First-principles data

transition-state theory on r²SCAN+rVV10 (no better than guessing on published processes) gives the initial uptake of tricarbonyl(2,3-dimethylbutadiene)ruthenium after the inhibitor ethanol (100 Pa; a layer with a one-molecule gap in each cell wherever it stays) on pristine TiN(100) compared to amorphous Si₃N₄ bearing NH₂ (4.3 nm⁻²) and NH (4.3 nm⁻²) (P_prec = 10 Pa) (remark: this method missed its lab check on sticking probabilities; first steps on ideal surfaces, not a film's selectivity; one patch of a glass that a learned potential made; the limits are for a further step that takes 1 s or no time; the slab has a lower form; this approach missed its lab check on selectivity; uptake on Si3N4 is rough; uptake on TiN(100) may be too low) a lower limit of the base-10 logarithm of the rate of uptake on TiN(100) relative to that on Si₃N₄ at 150 °C of -7.1, a lower limit of the base-10 logarithm of the rate of uptake on TiN(100) relative to that on Si₃N₄ at 250 °C of -8.8, a lower limit of the base-10 logarithm of the rate of uptake on TiN(100) relative to that on Si₃N₄ at 350 °C of -10.0, an upper limit of log10 of the uptake rate on TiN(100) over that on Si₃N₄ at 150 °C of -3.9, an upper limit of log10 of the uptake rate on TiN(100) over that on Si₃N₄ at 250 °C of -3.6 and an upper limit of log10 of the uptake rate on TiN(100) over that on Si₃N₄ at 350 °C of -3.4.